Simulation summary

Calculations on Sc2SnSi3O11 (P1) with DD-r²SCANH yield a calculated smallest direct gap of 7.440 eV.
Calculations on Nb2W5Ta (I4/mmm, No. 139) (at the lattice parameters of TaW5Mo2) with DFT-LDA yield a density of states within about 0.2 eV of the Fermi level of 0.436 states/eV per atom.
With r2SCAN meta-GGA, we obtain for RbHgInBr6 (P312) a mean electron effective mass of 0.51 m_e.
With DFT-LDA, we obtain for NiC2N2SeS (Cm, No. 8) a largest spin moment on one atom of 1.234 μB.
Calculations on Pb2Cd3STe4 (R3m) with rev-vdW-DF2 yield a hole mass (harmonic mean over directions) of 1.854 m_e.
With GW (G₀W₀@PBE), we obtain for Ga5B3As8 (R3m, No. 160) a calculated band gap of 0.9 eV.
With HSE12, we obtain for ZnCuAgSiSe4 (I-4, No. 82) (+1% (100) biaxial strain, out-of-plane dimension fixed) (remark: without LO-TO splitting) a highest zone-center phonon frequency of 416 cm-1.
With OFR2, we obtain for AlHg2NaS4 (I-42m, No. 121) a calculated band gap of 1.1 eV.
Calculations on NbVFe (Imma) (-2.4% biaxial strain in the (010) plane) with PET-OMat-S (machine-learned potential) yield a volume of 14 Å³/atom.
With HSE06 hybrid DFT, we obtain for TiSrF5 (C2/c, No. 15) a mean distance from Sr to its 7 nearest neighbours of 2.479 Å.
With rSCAN, we obtain for ordered Si0.5Ge0.25Sn0.25 (P3m1, No. 156) a density of states within about 0.2 eV of the Fermi level of 0.078 states/eV per atom.
Calculations on AlCu2Pd (F-43m, No. 216) with EAM (force field) yield an elastic constant C11 of 90.72 GPa, an elastic constant C12 of 114.4 GPa and an elastic constant C44 of 56.21 GPa.